{"formula": "WSeS on MoS2", "xc": "r2SCAN+rVV10 with HSE06 band edges", "conduction-band edge of WSeS above that of MoS2 [eV]": 0.160}
{"formula": "TlErS2(0001) covered by RbTmO2(0001)", "xc": "r2SCAN+rVV10", "work of separation [J/m^2]": 0.14, "shortest distance across the interface [Å]": 3.51, "dipole-induced potential shift at the interface [eV]": -0.96}
{"formula": "Cu3Au(111) on Ta2Si(101) (CuAl2 structure)", "xc": "r2SCAN+rVV10", "work of separation [J/m^2]": 3.63, "W_ad (capped at 2γ_metal) [J/m^2]": 3.26, "Young's contact angle [deg]": 0, "interfacial spacing d [Å]": 1.84}
{"formula": "TiC(100) covered by tetragonal ZrO2(100) (distorted by relaxation)", "xc": "r2SCAN+rVV10", "remark": "this method missed its lab check", "out-of-plane electronic dielectric constant of the film": 5.27}
{"formula": "Al3Hf on an a-Al2O3 substrate", "xc": "r²SCAN", "remark": "a learned potential made the glass", "vacuum work function of the separated metal slab [eV]": 4.076, "work of separation with slabs frozen at the interface geometry [J/m^2]": 1.534}
{"formula": "NbGa3(101) covered by Ni3N(11-21)", "xc": "r2SCAN+rVV10", "work of separation [J/m^2]": 3.65, "shortest distance across the interface [Å]": 2.02, "CPD [eV]": 0.55}
{"formula": "junction between InP and GaAs0.6875Sb0.3125 on InP(001)", "xc": "HSE06 with spin–orbit coupling", "conduction-band edge of GaAs0.6875Sb0.3125 above that of InP [eV]": -0.004, "valence-band edge of InP above that of GaAs0.6875Sb0.3125 [eV]": -0.752, "calculated band gap of InP [eV]": 1.384, "calculated band gap of GaAs0.6875Sb0.3125 [eV]": 0.628}
{"formula": "Pm-3m SrHg(110) on F-43m CdS(110)", "xc": "r2SCAN+rVV10", "remark": "this method failed a lab check: work of separation", "work of separation [J/m^2]": 1.51}
{"formula": "Sc5Si3 deposited on Si(110), with interfacial Sb", "xc": "r2SCAN with HSE06 band edges", "remark": "this method failed its lab check", "Schottky barrier Φ_n [eV]": 0.22, "Schottky barrier Φ_p [eV]": 0.89}
{"formula": "MgAg deposited on AlGaN2(000-1)", "xc": "r2SCAN with HSE06 band edges", "remark": "this method failed its lab check", "Schottky barrier Φ_n [eV]": 1.02, "Schottky barrier Φ_p [eV]": 3.16}
{"formula": "Pm-3m RbAu(100) on P4/nmm LiOH(001)", "xc": "r2SCAN+rVV10", "work of separation [J/m^2]": 0.33, "shortest distance across the interface [Å]": 2.63, "dipole-induced potential shift at the interface [eV]": -0.12}
{"formula": "InAs0.1875P0.8125/InP on InP(110)", "xc": "HSE06 with spin–orbit coupling", "conduction-band edge of InP above that of InAs0.1875P0.8125 [eV]": 0.061, "valence-band edge of InAs0.1875P0.8125 above that of InP [eV]": 0.142, "calculated band gap of InAs0.1875P0.8125 [eV]": 1.180, "calculated band gap of InP [eV]": 1.384}